Calculated properties

Formula	System	Functional	Remark	Result
substitutional bismuth on an zirconium site in a-Ni50Zr50	mean of the per-site values	DFT (r2SCAN)	a learned potential made the glass	Bader effective charge of Bi, positive for electron loss -0.60 e; atomic volume of Bi from Bader analysis 25.1 Å³; on-site magnetic moment of Bi 0 μB; nearest-neighbor distance of Bi 2.64 Å
Bi atom inserted into amorphous TiN	relaxation started from the biggest holes in the network, averaged over sites	DFT (r2SCAN)	a learned potential made the glass	net atomic charge of Bi at its resting site from Bader analysis -0.89 e; Bader atomic volume of Bi in the relaxed resting position 29.2 Å³; on-site magnetic moment of bismuth in its relaxed configuration 0 μB; first-neighbour distance of the Bi atom at its local energy minimum 2.59 Å